Simulation summary

formula	system	functional	remark	result
thin melt-quenched TaN liner on CsCl-type NiAl(110)	layer areal density 43 atoms/nm², average of 2 samples, 93 Å² in-plane cell	r2SCAN + Boltzmann transport	this method missed its lab check on pure metals; a learned potential made the layer	diffuse scattering fraction 1 - p (0 for specular scattering) 1.022; (ρ_film − ρ_0)·t/2 for a thick film with two identical surfaces, averaged over current directions 14.14 μΩ cm nm; Δρ·d per surface, thick-film limit, I ∥ [001] 9.70 μΩ cm nm; Δρ·d per surface, thick-film limit, I ∥ [1-10] 18.61 μΩ cm nm
fcc Cu(111) under a thin melt-quenched Ru layer	layer of 30 atoms per nm², mean of 2 samples, 89 Å² surface cell	LAK + Boltzmann transport	the same calculation in r2SCAN missed its lab check; a learned potential made the layer; so thin a layer can crystallize, which makes the result depend on the cell	diffuse scattering fraction 1 - p (0 for specular scattering) 0.696; slope of film resistivity versus inverse thickness per surface, thick-film limit 8.17 μΩ cm nm
bcc W(110) roughened by 0.5 monolayer of its own atoms on random lattice sites	configurational average (2 samples), supercell area A = 114 Å²	PBEsol + Boltzmann transport	the same calculation in r2SCAN missed its lab check	diffuse scattering fraction 1 - p (0 for specular scattering) 0.725; (ρ_film − ρ_0)·t/2 for a thick film with two identical surfaces, averaged over current directions 9.73 μΩ cm nm; Δρ·d per surface, thick-film limit, I ∥ [001] 12.04 μΩ cm nm; Δρ·d per surface, thick-film limit, I ∥ [1-10] 7.42 μΩ cm nm
bcc Mo(100) slab with one Ti adsorbate atom per surface supercell	lateral cell area of 159 Å²	r2SCAN + Boltzmann transport	this method missed its lab check; the bare face reconstructs in this cell	diffuse scattering fraction 1 - p (0 for specular scattering) 0.712; slope of film resistivity versus inverse thickness per surface, thick-film limit 9.11 μΩ cm nm; non-specular (diffuse) scattering cross section per defect 12.4 Å²; excess ρ·t over the clean surface for a normalized defect density of 1 nm⁻² 1.59 μΩ cm nm